DFT results

* tetragonal La$_{6}$ZnGeC$_{2}$ (P4/mmm): PBE+D3 density of states within about 0.2 eV of the Fermi level 0.912 states/eV per atom
* tetragonal IrNiCu$_{4}$Ga$_{4}$ (P4mm), -0.75% uniaxial strain parallel to [001]: PBEsol density of states within about 0.2 eV of the Fermi level 0.436 states/eV per atom, energy relative to the unstrained cell 0.088 meV/atom, uniaxial stress, positive in tension -0.336 GPa
* tetragonal TiNbC$_{2}$ (P4/mmm): r²SCAN density of states within about 0.2 eV of the Fermi level 0.305 states/eV per atom, mean Fermi velocity 6.601 10⁵ m/s, shear modulus (Hill average) 219.2 GPa, Young's modulus (Hill average) 525.3 GPa, elastic constant C11 569.7 GPa, elastic constant C12 174.0 GPa
* orthorhombic HfScB$_{2}$ (Pmc2$_{1}$): r2SCAN+rVV10 density of states within about 0.2 eV of the Fermi level 0.601 states/eV per atom